Computed values

crystal & symmetry & functional & result \\
\hline
LaFeZr2N4 & Cmcm & r²SCAN & K$_0$ 197 GPa \\
SrMnO3 & C2/m & r²SCAN+U & VB1–VB2 splitting in the spin channel of the VBM 0.02 eV \\
YCu2GeSi & I4mm & r²SCAN & atomic volume 16.1 Å³ per atom \\
Sc4Zn2In5 & P2/m & r²SCAN & K$_0$ 71 GPa \\
BaRh$_2$GeP & No. 107 & r²SCAN & worst-axis resistivity scaling figure of merit ρ$_0$ × λ 36.5 ×10⁻¹⁶ Ω m² \\
NaSrI$_2$Br & No. 11 & r²SCAN+rVV10 shifted to the HSE06 gap & direct absorption onset at α = 1 μm⁻¹ 4.90 eV; calculated energy difference ΔE (absorption onset minus band gap) 0.10 eV; direct absorption onset at α = 10 μm⁻¹ 5.60 eV; direct optical absorption coefficient α at λ = 589 nm 0.00 per μm; η$_{max}$ of an ideal 0.5 μm thick solar cell (direct transitions only) 0.0 % \\
Ba$_8$RhPt$_3$ & No. 166 & r²SCAN+rVV10 & density of electronic states at ε$_F$ 0.46 per eV per atom \\
Nb4ZnC2 & Cmcm & r²SCAN & atomic volume 13.9 Å³ per atom \\
C$_{32}$H$_{30}$N$_4$O$_{10}$ & No. 2 & r²SCAN+rVV10 & NN H–O separation 0.97 Å; NN C–H separation 1.08 Å; NN C–O separation 1.22 Å; NN C–N separation 1.32 Å; C–C nearest-neighbor distance 1.36 Å \\
SrLaGaGe & No. 38 & r²SCAN & second-order elastic constant C$_{11}$ 99.0 GPa; second-order elastic constant C$_{12}$ 28.2 GPa; second-order elastic constant C$_{13}$ 24.1 GPa; second-order elastic constant C$_{22}$ 92.6 GPa; second-order elastic constant C$_{23}$ 30.0 GPa; second-order elastic constant C$_{33}$ 81.2 GPa \\
La4CoO8 & C2/c & r²SCAN+U & effective mass of electrons along the ab-plane normal 1.4 m₀; electron effective mass along a 7.0 m₀; electron effective mass m$_e$* along the b direction 7.1 m₀ \\
Fe$_4$Rh$_2$Ir$_3$ & No. 12 & r²SCAN & calculated bandgap 0.00 eV \\